Calculated properties

stannic sulfide, free-standing 2D crystal | SevenNet-l3i5 (machine-learned potential) | average two-dimensional elastic modulus E2D 55.41 N/m